First-principles data

cubic Y₂O₃ (Ia3̄), Mnᵢ migration, path: the lowest for long-range travel, charge +3 by hybrid DFT (HSE06) (remark: depends on the cell's size; a rival form or path lies close; the supercell may bias an open shell's anisotropy; not checked against measurements) -> strain derivative of the migration barrier for biaxial strain in the (001) plane (tensile positive), minimum over orientations -125 meV/%, strain derivative of the migration barrier for biaxial strain in the (001) plane (tensile positive), maximum over orientations 168 meV/%, (∂Em/∂ε)_min over orientations, uniaxial stress along [110], tension positive -133 meV/%, maximum strain derivative of the migration barrier over orientations, uniaxial stress along [110] (tensile strain positive) 149 meV/%